Computed values

SrNb2O5 (space group Cmmm, no. 65) by DFT-HSE06 → formation energy -2.80 eV per atom
Bi2LaAlO6 (space group P4/mmm) by vdW-DF2 (remark: doubtful: it includes the strain energy of another functional's geometry) → formation energy -1.88 eV per atom
Hf6CoSe2 (space group P-62m, no. 189) by DFT-HSE06 → formation energy -0.59 eV per atom
Ga7P2Bi4Sb (space group R3m, no. 160) by DFT-HSE06 (remark: doubtful: it includes the strain energy of another functional's geometry) → formation energy -0.11 eV per atom